DFT results

| compound | symmetry | case | method | result |
|---|---|---|---|---|
| ScInN$_2$ | #51 | (100) surface plane, 11.3 Å thin film | HSE | theoretical minimum vertical band gap 0.708 eV |
| LiBaGaP$_2$ | #12 | (110) surface plane, 7.6 Å thin film | HSE | theoretical minimum vertical band gap 1.783 eV |
| K2NiF4-type Ca$_2$SiO$_4$ | - | (100) surface plane, 7.1 Å thin film | SG4 | theoretical minimum vertical band gap 3.393 eV |
| ZnHfN$_2$ | #166 | (11$\bar{2}$0) surface plane, 13.2 Å thin film | HSE | theoretical minimum vertical band gap 2.467 eV |
| Mg2Al2Se3Te2 | P-3m1 | sheet, 2 layers | HISS | theoretical minimum vertical band gap 3.404 eV; directional harmonic mean hole mass ⟨1/m$_h$*⟩⁻¹ 0.541 m_0 |
| PbSnTe$_2$ | #160 | (11$\bar{2}$0) surface plane, 8.8 Å thin film | MS2 | theoretical minimum vertical band gap 0.937 eV |
| SrCa$_5$O$_6$ | #12 | (010) surface plane, 10.3 Å thin film | HSE | theoretical minimum vertical band gap 3.327 eV |
| SnGe$_2$ | #119 | (100) surface plane, 4.2-Å-thick slab passivated with hydrogen | HSE | theoretical minimum vertical band gap 1.742 eV |